DFT results

With r2SCAN+rVV10, we obtain for the (010) face of orthorhombic Ba5Bi2O2 (#62) an ionization potential of 2.05 eV.
Calculations on the (101) face of orthorhombic TaCoB3 (#63) (spin-unpolarized) with DFT (r2SCAN) yield a specific surface energy of 2.41 J m⁻².
Calculations on CsCuHfSe3 (Cmcm) with r2SCAN+rVV10 yield a modulus of elasticity in shear of 27 GPa and a Young modulus of 66 GPa.
With DFT (r2SCAN), we obtain for orthorhombic Co6GaB2 (#71) a formation enthalpy of -0.09 eV per atom.
With DFT (r2SCAN), we obtain for LiHf2N3 (P-3m1) a B0 of 148 GPa.
With DFT (r2SCAN), we obtain for rhombohedral ordered Rb0.25K0.75Cu3Se2 (#166) a modulus of elasticity in shear of 9 GPa and a Young modulus of 23 GPa.
With DFT (r2SCAN), we obtain for tetragonal FeOs (#123) (spin-unpolarized) a mass density of 16.86 g/cm^3, an energy of cohesion of 5.94 eV per atom and a N(EF) of 1.177 per eV per atom.
Calculations on hexagonal V3Al3B12H (#189) (spin-unpolarized) with DFT (r2SCAN) yield a formation enthalpy of -0.26 eV per atom.
With G0W0 with spin-orbit coupling, we obtain for rhombohedral CsK3LaBi3S8 (#166) a calculated energy band gap of 2.25 eV.
Calculations on the (210) face of cubic Rh2ZnTe (#225) with r2SCAN+rVV10 yield a specific surface energy of 0.69 J m⁻².
With TDDFT on the F centre (PBE0, in an embedded cluster), we obtain for trigonal magnesium fluoride (#162) a mean F-center absorption energy (TDDFT) of 5.31 eV, a TDDFT transition energy of the lowest F-center sub-band of 5.10 eV and a TD-DFT splitting of the F-centre absorption band of 0.49 eV.
Calculations on orthorhombic AgMg2ZnGaTe5 (#20) with r2SCAN+rVV10 yield a formation enthalpy of -0.62 eV per atom.